Simulation summary

amorphous In3GaZn2O8 capped with amorphous Al2O3, Sn on In's site with added H (charge +2; 7.1 Å into the amorphous In3GaZn2O8 from the interface; nearest its centre are O at 1.1 Å, H at 1.5 Å and Sn at 1.5 Å) in a stack
functional: PBEsol on HSE06 geometries
remark: atoms' shifts narrowly missed their lab check; one small model of the interface
initial-state In 3d binding-energy shift caused by the defect (one atom 3.5 Å from the defect's centre): 0.51 eV
initial-state O 1s binding-energy shift caused by the defect (one atom 3.6 Å from the defect's centre): 0.61 eV
initial-state Zn 2p binding-energy shift caused by the defect (one atom 3.9 Å from the defect's centre): 0.60 eV
initial-state In 3d binding-energy shift caused by the defect (one atom 4.0 Å from the defect's centre): 0.71 eV
initial-state O 1s binding-energy shift caused by the defect (one atom 4.7 Å from the defect's centre): 0.68 eV

amorphous In3GaZn2O8 capped with amorphous HfO2, Sn on In's site with added H (charge +2; 4.4 Å into the amorphous In3GaZn2O8 from the interface; nearest its centre are H at 1.4 Å, Sn at 1.4 Å and O at 1.5 Å) in a stack
functional: PBEsol on HSE06 geometries
remark: atoms' shifts narrowly missed their lab check; one small model of the interface
initial-state In 3d binding-energy shift caused by the defect (one atom 2.7 Å from the defect's centre): 0.58 eV
initial-state O 1s binding-energy shift caused by the defect (one atom 3.1 Å from the defect's centre): 0.63 eV
initial-state O 1s binding-energy shift caused by the defect (one atom 3.2 Å from the defect's centre): 0.46 eV
initial-state Zn 2p binding-energy shift caused by the defect (one atom 3.4 Å from the defect's centre): 0.49 eV
initial-state O 1s binding-energy shift caused by the defect (one atom 3.4 Å from the defect's centre): 0.61 eV
initial-state Ga 2p binding-energy shift caused by the defect (one atom 3.8 Å from the defect's centre): 0.62 eV